First-principles data

According to HSE06, the (100) face of tetragonal Ba2HfS2Se2 (space group I4/mmm) (7.4 Å film) has a surface energy of 0.56 J/m². At the revTPSS level, P-site S in hexagonal Ta3AsP2 (space group P-6m2) (1 in 8) shows a density of states within about 0.4 eV of the Fermi level of 0.192 states/eV per atom. At the HSE06 level, the (100) face of tetragonal CuAuSn (space group I4/mmm) (4.1 Å film) (remark: doubtful) shows a density of states within about 0.2 eV of the Fermi level of 0.285 states/eV per atom. According to WC, a sheet of SrO4Cl2 has a calculated widest gap near the Fermi level of 2.499 eV and a calculated gap between filled and empty levels of 2.499 eV. According to HSE12s, the (010) surface of Na6CdGe2 (space group C2/m) (7.8 Å film) has a calculated band gap of 0.00 eV. At the LDA level, a neutral vacancy on the H sublattice in monoclinic H4MnO2Cl2 (space group C2/m) (36-atom cell, from the pure elements) (remark: not the ground state; doubtful: it includes the strain energy of another functional's geometry) shows a formation energy of 1.67 eV. According to PBEsol, orthorhombic SnSiGe2 (space group Imm2) has a volume of 24.8 Å³ per atom. According to HSE12s, the (110) face of tetragonal MgYAu2 (space group P4/mmm) (9.6 Å film) (remark: doubtful: it includes the strain energy of another functional's geometry) has a surface energy of 0.87 J/m². At the r²SCAN level, Zn-site Al (site 2 of 4) in orthorhombic BeZn4Se3Te2 (space group Imm2) (1 in 12) shows a lattice constant a of 4.055 Å, a lattice constant b of 4.130 Å, a lattice constant c of 28.81 Å, a mean distance from the doped site to its 4 nearest neighbours of 2.565 Å and a change in volume per atom of 1.314 %. According to r²SCAN, rhombohedral ZrTaC2 (space group R-3m) has a density of states within about 0.4 eV of the Fermi level of 0.245 states/eV per atom. At the HSE06 level, Nb substituting for Ta in BaTa2As2O11 (space group R-3m) (12.5% Nb) shows a lattice constant a of 5.451 Å, a lattice constant c of 29.16 Å, a mean distance from the doped site to its 6 nearest neighbours of 1.968 Å and a change in volume per atom of -0.038 %. At the r²SCAN level, Co-site Li in hexagonal TiCoSi (space group P-62m) (1 in 9) shows a lattice constant a of 5.998 Å, a lattice constant c of 3.687 Å, a mean distance from the doped site to its 12 nearest neighbours of 2.662 Å and a change in volume per atom of 1.131 %.